CsBiCdTe3 (space group Cmcm) was studied in HSE06, where its calculated bandgap equals 1.30 eV.